1. CuMnAs(100)/Bi$_{2}$O$_{2}$Se(101): r2SCAN+rVV10 with HSE06 band edges (remark: this method failed a lab check: a barrier's change between two metals on one substrate) Schottky barrier Φ$_{n}$ -0.315 eV, Schottky barrier Φ$_{p}$ 1.26 eV
2. Cr$_{3}$C$_{2}$(001) grown on GaP(110), fit 2: r2SCAN+rVV10 shortest distance across the interface 2.26 Å, interfacial dipole energy 0.273 eV